Formula	System	Theory	Remark	¹¹⁵In C_Q [MHz]
amorphous InGaZnO4 with a low mass density of 5.53 g cm⁻³	In atom (bonded to 6 O; 2.89 Å from the defect) at an O vacancy (charge 0; the missing O was bonded to 2 In, 1 Ga and 1 Zn; nearest metals Ga at 1.4 Å, Zn at 1.6 Å, In at 2.5 Å, In at 2.9 Å and Ga at 3.1 Å)	HSE06 on r2SCAN geometries	such values missed their lab check, which had only other elements; a learned potential made the glass	252